Simulation summary

compound & space group & system & theory & remark & result & expt. \\
\hline
CdP2O6 & C2/c & - & GGA-PBE & - & density 3.671 g/cm3; mean nearest-neighbour distance 1.608 Å; unit-cell parameter a 10.44 Å; cell parameter along the b axis 9.700 Å; unit cell dimension c 5.039 Å; β angle of the conventional unit cell 106.5 deg & CdP2O6 (orthorhombic, P212121): density 3.88 g/cm³ (X-ray diffraction) \\
InGaBAs3 & P3m1 & - & GGA-PBE & - & heat of formation 0.07 eV atom⁻¹ & - \\
InGa2Al2N5 & Cm & +2.4% uniaxial strain along [001], other dimensions held & GGA-PBEsol & - & conduction-band effective mass 0.19 m_e & - \\
SbAuNiSn & P3m1 & - & PET-OMat-S (machine-learned potential) & - & polycrystalline shear modulus in the Voigt-Reuss-Hill approximation 32.70 GPa; polycrystalline Young's modulus (Hill) 87.64 GPa; C11 129.7 GPa; C12 67.69 GPa; C13 68.77 GPa; C33 155.7 GPa & - \\
Hf3NbO8 & I-42m & - & SevenNet-l3i5 (machine-learned potential) & - & heat of formation -3.17 eV atom⁻¹ & - \\
chromium(III) oxide chloride & - & 2D form & r²SCAN & - & EA 4.83 eV & - \\
WZ indium monoarsenide & - & +1% biaxial strain in the (11-20) plane & PET-OMat-S (machine-learned potential) & - & minimum optical phonon frequency ω_min at the Γ point (imaginary modes negative) 41.99 cm⁻¹ & - \\
Zr2InS3 & P-3m1 & at 0.5 GPa & revPBE & - & electronic density of states near the Fermi level (within about 0.2 eV) 0.469 states/eV per atom & - \\
chalcopyrite silver thioaluminate & - & - & GGA-PBEsol & - & bulk modulus B_0 75 GPa & - \\
vacancy-ordered double perovskite rubidium hexachlorostannate(IV) & Fm-3m & -1.5% uniaxial strain along [110] & r²SCAN & - & ε_s 6.3 & - \\
Sn2GeSi5 & Cm & - & GGA-PBEsol & - & unit-cell parameter a 15.03 Å; cell parameter along the b axis 4.042 Å; unit cell dimension c 6.969 Å; density 3.969 g/cm3; mean nearest-neighbour distance 2.434 Å; β angle of the conventional unit cell 117.1 deg & - \\
ZrMoN2 & P-6 & - & PW91 & - & mean atomic volume 11.9 Å³ per atom & - \\
W2MoHfS8 & P3m1 & - & GFN1-xTB (tight binding) & doubtful: it relaxed to a cell whose proportions differ from the given one's by over 8% & mean atomic volume 18.2 Å³ per atom & - \\
Ni3Ag3Sn2 & Amm2 & -1% biaxial strain in the (001) plane & PET-OMat-S (machine-learned potential) & - & mean atomic volume 16.0 Å³ per atom & - \\
Sm2MnPd2Sb4 & I4/mmm & - & GGA-PBE & - & heat of formation -0.67 eV atom⁻¹ & - \\
cubic perovskite potassium trifluoromagnesate & Pm-3m & +3.6% biaxial strain in the (001) plane, other dimensions held & PBE0@PBE & - & theoretical bandgap 9.46 eV & - \\
KAu3S2 & C2/m & +1.5% uniaxial strain along [001] & GGA-PBE & doubtful: it relaxed to a cell whose proportions differ from the given one's by over 8% & mean atomic volume 28.3 Å³ per atom & - \\
In2SeS & P-6m2 & +1.5% biaxial strain in the (0001) plane, other dimensions held & PBE0@PBE & - & theoretical bandgap 1.61 eV & - \\
TiCuAl2 & R3m & - & EAM (force field) & - & mean atomic volume 15.9 Å³ per atom & - \\
Heusler AuCuZn2 & Fm-3m & +2% uniaxial strain along [111], other dimensions held & GGA-PBE & doubtful & total energy per atom referenced to zero strain 1.199 meV per atom; uniaxial tensile stress (negative in compression) 2.767 GPa & - \\
SnGe & Pmma & - & GGA-PBE & - & theoretical bandgap 0.00 eV & - \\
ferroelectric LiNbO3 & R3c & started as Cc & GGA-PBEsol & - & structural energy difference relative to the R-3 form -25.72 meV per atom & - \\
WMoS3Se & R3m & +3% biaxial strain in the (0001) plane & LAK & doubtful: the gap is so narrow that the bands may be crossed or inverted & theoretical E_g (direct) 0.784 eV & - \\
FeCoPdCu & Pmmm & - & GGA-PBEsol & - & electronic density of states near the Fermi level (within about 0.2 eV) 0.830 states/eV per atom; mean Fermi velocity ⟨v_F⟩ 2.776 10⁵ m/s; spin polarization ratio near the Fermi energy -61.96 %; highest spin magnetic moment among all atomic sites 2.913 μB & - \\
Al4HfZrC5 & R3m & - & GGA-PBEsol & - & heat of formation -0.43 eV atom⁻¹ & - \\
PdFe2Co & P3m1 & - & MACE-MPA-0 (machine-learned potential) & - & polycrystalline shear modulus in the Voigt-Reuss-Hill approximation 42.61 GPa; polycrystalline Young's modulus (Hill) 117.5 GPa; C11 231.0 GPa; C12 156.9 GPa; C13 102.7 GPa; C33 265.9 GPa & - \\
zinc tin diarsenide & P3m1 & - & GGA-PBE & - & unit-cell parameter a 4.192 Å; unit cell dimension c 6.902 Å; density 5.280 g/cm3; mean nearest-neighbour distance 2.545 Å; shortest interatomic distance involving Sn 2.611 Å & ZnSnAs2 (chalcopyrite, I-42d): density 5.53 g/cm³ (pycnometric) \\
WMo3 & Cmmm & - & r2SCAN+SOC & doubtful: it includes the strain energy of another functional's geometry & heat of formation 0.01 eV atom⁻¹ & - \\
BaSrRu2O6 & Fm-3m & - & SevenNet-0 (machine-learned potential) & - & polycrystalline shear modulus in the Voigt-Reuss-Hill approximation 52.90 GPa; polycrystalline Young's modulus (Hill) 141.2 GPa; C11 196.2 GPa; C12 115.4 GPa; C44 63.36 GPa; Poisson's ratio (Hill) 0.335 & - \\
Ca2ScNbO6 & P4/mmm & - & rSCAN & doubtful & conduction-band effective mass 0.44 m_e & - \\
MgSn3O4 & Pm & on the lattice of MgZn3O4 & GGA-PBE & - & theoretical bandgap 0.00 eV & - \\
RbTa2O5 & Cmmm & - & GGA-PBEsol & - & mean atomic volume 12.6 Å³ per atom & - \\